clean (100) surface of silicon with p(2×2) ordering of buckled dimers, surface Si atom (bonded to 3 Si, and to I of the adsorbate; 0.3 Å below the adsorbate-free surface's top heavy atom; one of 4 alike) beside reacted SiI4 (split into I2Si (on Si) and 2 × I (on Si)), adsorbed at an areal density of 0.85/nm² by r2SCAN+rVV10 (remark: other products may be lower) => shortest bond length Si-Si 2.37 Å, longest bond length Si-Si 2.43 Å, bond length Si-I (to the adsorbate) 2.51 Å